When an unsupported 6-cation-layer (100) slab cleaved from ferroelectric o-ZrO2 (Pca21) (polarization along c, chlorine substituted for oxygen 2:1 on both surfaces, 1 O replaced per surface per 26 Å² cell) is calculated with r2SCAN+rVV10 (remark: not checked against measurements), the surface energy (mean of both faces, relative to the crystal and free HCl and H2O at 0 K) is 1.03 J/m², the energy relative to the bulk monoclinic (P21/c) phase and free HCl and H2O at 0 K is 310.0 meV per cation, the energy of the crystal that it was cut from relative to the bulk monoclinic (P21/c) phase is 34.8 meV per cation, the energy change from the bare film (per O replaced by 2 Cl, taking up HCl and giving off H2O, negative if favorable) is -1.185 eV, the magnitude of the difference between its faces' vacuum levels is 0.00 eV and the change in ionisation energy from the bare film (from the bulk band edge, mean of both faces) is 0.76 eV.
We ran r2SCAN on r2SCAN+rVV10 geometries on an unsupported 6-cation-layer (001) slab cleaved from ferroelectric o-Hf0.5Zr0.5O2 (Pca21) (polarization along c, alternating Hf and Zr planes, 1 F⁻ adsorbed on the positive surface and as many H⁺ on the negative surface per 26 Å² cell) (remark: not checked against measurements) and found that its surface energy (mean of both faces, relative to the crystal and free HF at 0 K) is 1.19 J/m², its energy relative to the bulk monoclinic (P21/c) phase and free HF at 0 K is 381.4 meV per cation and its energy of the crystal that it was cut from relative to the bulk monoclinic (P21/c) phase is 55.3 meV per cation.
We ran PBEsol on r2SCAN+rVV10 geometries on a free-standing (100) film of 6 cation layers cut from antipolar orthorhombic (Pbca) HfO2 (indexed on a 10.0 × 5.2 × 5.0 Å cell, at -1.5% biaxial strain, bare) (remark: not checked against measurements) and found that its surface energy (mean of both faces, relative to the equally strained crystal) is 2.06 J/m², its energy relative to the bulk monoclinic (P21/c) phase without strain is 611.3 meV per cation, its energy of the equally strained crystal that it was cut from relative to the bulk monoclinic (P21/c) phase without strain is 63.6 meV per cation and its magnitude of the difference between its faces' vacuum levels is 0.36 eV.